the fragmentation of surface-bound HI into adsorbed H and I atoms on the Ni-terminated (100) facet of δ-Ni2Si (Miller indices for b < a < c) was studied in r²SCAN+rVV10//rev-vdW-DF2 (remark: not checked against measurements), where its reaction energy (each species adsorbed separately) equals -1.61 eV.
The reaction Si-H + HCl → Si-Cl + H2 of one molecule with one Si-H bond in hydrogenated a-SiC containing 42 atom % H (Si40C44H60 supercell) (for a single 1.48 Å bond judged typical, the attacked silicon binding hydrogen at 1.48 Å and three carbon atoms at 1.85, 1.87 and 1.89 Å, the leaving hydrogen binding 1 Si) was studied in r²SCAN on r²SCAN+rVV10 geometries (remark: not checked against measurements; the glass is a bond-switching model), where its energy of the molecule beside the bond before it reacts (relative to the free gas and the empty glass) equals 0.34 eV.
Within binary-encounter-Bethe (BEB) theory on Hartree-Fock orbitals with an ωB97M-V threshold, gaseous TiCpMe3 (name: (cyclopentadienyl)trimethyltitanium) (remark: not checked against measurements; Hartree-Fock's electronic state may differ from DFT's) is found to have a total electron-impact ionization cross section at 10 eV of 0.311 Å², a total electron-impact ionization cross section at 12 eV of 1.46 Å², a total electron-impact ionization cross section at 15 eV of 3.53 Å², a total electron-impact ionization cross section at 20 eV of 8.67 Å², a total electron-impact ionization cross section at 30 eV of 16.0 Å² and a total electron-impact ionization cross section at 50 eV of 22.0 Å².
the reaction CHCHC* → CHCC* + H* on Al-terminated Al3Ti(110) was studied in optB88-vdW//rev-vdW-DF2 (remark: the same calculation in rev-vdW-DF2 missed its lab check; the surface itself rearranges; the saddle is mainly another motion than the bond's breaking), where its activation barrier from the adsorbed reactant equals 1.21 eV.
polar orthorhombic (Pca21) ZrO2 with Sc on 3.12% of the cation sites and Ta on 3.12% of the cation sites (stress-free, one quasi-random Zr30ScTaO64 cell, lowest unconstrained path found for polarization reversal in 32 formula units) was studied in HSE06 on r²SCAN+rVV10 geometries, where its calculated band gap (at the transition state) equals 5.52 eV.
Within ωB97M-V//r²SCAN+rVV10, the reaction GaCl3(g) → GaCl2* + Cl* (dissociative adsorption) at two neighbouring rebonded atoms at a step's foot (bare Si and bare Si) on otherwise H-covered Si(001)-(2×1) with SB steps (rebonded) (slab model with a 4.73 nm² lateral cell) (remark: not checked against measurements) is found to have a reaction energy (from the separated reactants to the product) of -3.44 eV.
A C atom (in C2H6N; bonded to 3 H and N; one of 2 alike) of the adsorbed product of the step SiMe3(NMe2) → SiMe3* + NMe2* on bare Cu(100) (coverage 0.99 per nm²) was studied in r²SCAN ΔSCF on r²SCAN+rVV10 geometries (remark: its lab check passed, but had no case like this; the product may have lower forms), where its core-level C 1s binding energy (from the Fermi level, calibrated to one measured line) equals 285.01 eV.
Within HSE, a Ru interstitial defect in γ-InSe (space group R3m) (remark: a lower state may be missing; this method missed its lab check) is found to have a highest stable charge of 1 e and a lowest stable charge of 0.00 e.
a peroxo defect of charge +2 arising from hole self-trapping in noncrystalline Ga-Zn oxide (Ga:Zn molar ratio 1:1) (within a few Å of an O site at the valence band maximum, originally coordinated to four Zn atoms at 1.91, 1.99, 2.02 and 2.05 Å) was studied in HSE (remark: a learned potential made the glass; not checked against measurements, and a related check on crystals missed; one site in one model), where its transition level below conduction band (+2/0) equals 2.44 eV and its transition level above valence band (+2/0) equals 0.65 eV.
SiMe2Cl2 adsorbed on hydroxylated monoclinic HfO2(-111), with 2.3 terminal OH and 2.3 bridging OH per nm² (coverage 0.76 per nm², intact) was studied in r²SCAN+rVV10 (remark: not checked against measurements; partly dissociated, with a bond stretched by over 18%; at best metastable, as a reacted form is lower in r2SCAN+rVV10), where its adsorption energy (negative if bound) equals -1.20 eV.
ligand exchange between [TeO(OH)5]⁻ and H2O2 yielding [TeO(HO2)(OH)4]⁻ and H2O in aqueous solution (ligand, in any protonation state: peroxide) was studied in ωB97M-V/C-PCM//B3LYP-D4 with no outer waters (remark: not checked against measurements, and ωB97M-V/SMD's mean absolute error on binding constants is 8.1 log units), where its log10 of the equilibrium constant at 25 °C equals -0.2.
Within r²SCAN+rVV10, the reaction O-SiMe3* + [AlMe2(OiPr)]2 → O-Al2Me3(OiPr)2* + SiMe4 (inhibitor's displacement; following O-H* + SiMe3(NMe2) → O-SiMe3* + HNMe2; the grafted Si is bonded to one O of the surface) on α-cristobalite SiO2(101) with 4.9 single silanols per nm² (1.63 nm² cell) (remark: not checked against measurements) is found to have an adsorption energy before reaction (negative if bound) of -0.95 eV, a reaction energy (from the separated reactants to the separated products) of -0.99 eV, a reaction energy (from the separated reactants to the separated products, at the best site found) of -1.07 eV, a reaction energy (from the separated reactants to the adsorbed products, before desorption) of -1.26 eV and a desorption energy of the gaseous product of 0.26 eV.
An O atom (neighbours Ga at 1.86 Å (which has 3 O), Zn at 1.95 Å (4 O), In at 2.16 Å (5 O); 2.8 Å from the defect) at an O vacancy holding two H (charge 0; as two H on metals; the missing O was bonded to 2 In, 1 Ga and 1 Zn; nearest metals Zn at 2.0 Å, Ga at 2.4 Å, In at 2.5 Å, In at 2.5 Å and Ga at 3.3 Å) in low-density a-InGaZnO4 (ρ = 4.75 g/cm³) was studied in HSE06 ΔSCF on r²SCAN geometries (remark: not checked against measurements; a learned potential made the glass), where its core-level O 1s binding-energy shift (relative to its element's mean in the defect-free film) equals 0.02 eV.
A neutral As atom on Ge's site in H-covered Ge(001)-2×1 (1.28 nm² cell) was studied in r²SCAN+rVV10 (remark: this method missed its lab check), where its segregation energy from the ninth atomic layer to the top atomic layer (negative if favourable) equals 0.07 eV, its segregation energy from the ninth atomic layer to the second atomic layer (negative if favourable) equals -0.17 eV, its segregation energy from the ninth atomic layer to the third atomic layer (between the dimer rows) (negative if favourable) equals -0.01 eV, its segregation energy from the ninth atomic layer to the third atomic layer (under a dimer row) (negative if favourable) equals -0.16 eV, its segregation energy from the ninth atomic layer to the fourth atomic layer (between the dimer rows) (negative if favourable) equals -0.02 eV and its segregation energy from the ninth atomic layer to the fourth atomic layer (under a dimer row) (negative if favourable) equals -0.07 eV.
the reaction Al(EtCp)* → Al* + (EtCp)* on Al/Ir-terminated IrAl(110) was studied in r²SCAN+rVV10//rev-vdW-DF2 (remark: this method puts whole depositions too far uphill), where its reaction energy (each species adsorbed separately) equals 0.56 eV.
Within r²SCAN, Al substituted at the Ru position in non-crystalline Ru72B28 (mean value over the sites sampled) (remark: this method missed its lab check; a learned potential made the glass; some hops differ from the host atom's; sites were chosen for an easy hop of the host's atom) is found to have an activation energy of the vacancy hop relative to Ru's own (barrier difference less binding) of -0.50 eV.